harmonic transition-state theory on optB88-vdW//rev-vdW-DF2 run on reaction Mo(PhMe)2* → Mo(cyclo[C(CH2)CHCHCHCHCH])(PhMe)* + H* on Mo(110) precovered with 9.1 O per nm², 1.75 nm² cell (remark: the same calculation in rev-vdW-DF2 missed its lab check on clean surfaces' barriers; includes a transfer of charge that depends on the cell, and is probably overstated; the barrier may be too high, as the path starts above the reactants' lowest state; the layer rearranges into a higher form than its reference, and a lower one may exist) finished: log10(kf/s⁻¹) at 200 °C = -1.6, log10(kf/s⁻¹) at 300 °C = 0.9, log10(kf/s⁻¹) at 400 °C = 2.6
harmonic transition-state theory on r²SCAN+rVV10//rev-vdW-DF2 run on reaction step RuCl2(CO)3* + Al(CH3CH(CH2)CH3)3* → RuCl(CO)3* + Al(CH3CH(CH2)CH3)3Cl* on RuAl(110) with both Al and Ru in the terminating layer (remark: the same calculation in rev-vdW-DF2 missed its lab check on barriers; close to its periodic image, so may depend on the cell's size; a much lower path may exist; only an estimate, as no saddle converged; the slab's lower magnetic state isn't used) finished: common logarithm of the rate constant of the forward reaction in s⁻¹ per site, at 200 °C and unit coverages = -24.5, common logarithm of the rate constant of the forward reaction in s⁻¹ per site, at 300 °C and unit coverages = -17.8, common logarithm of the rate constant of the forward reaction in s⁻¹ per site, at 400 °C and unit coverages = -13.1, log10 kb (s⁻¹ per site, unit coverages) at 300 °C = -15.3
harmonic transition-state theory on r²SCAN+rVV10//rev-vdW-DF2 run on CCHCHCC* dissociation into CCHCHC* and C* on Rh(100) (remark: the same calculation in rev-vdW-DF2 missed its lab check on barriers) finished: log10(kf/s⁻¹) at 200 °C = 4.2, log10(kf/s⁻¹) at 300 °C = 5.6, log10(kf/s⁻¹) at 400 °C = 6.6, log10 kb (s⁻¹ per site, unit coverages) at 300 °C = -5.5
harmonic transition-state theory on optB88-vdW//rev-vdW-DF2 run on the reaction Al(CH3)2Cl* + ZrCl4* → Al(CH3)2Cl2* + ZrCl3* on Al-terminated D023-ZrAl3(110) (remark: the same calculation in rev-vdW-DF2 missed its lab check on barriers; the saddle is only one stage's, and another may be higher; DFT didn't follow the whole path) finished: common logarithm of the rate constant of the forward reaction in s⁻¹ per site, at 200 °C and unit coverages = 1.8, common logarithm of the rate constant of the forward reaction in s⁻¹ per site, at 300 °C and unit coverages = 4.0, common logarithm of the rate constant of the forward reaction in s⁻¹ per site, at 400 °C and unit coverages = 5.5, log10 kb (s⁻¹ per site, unit coverages) at 300 °C = 9.0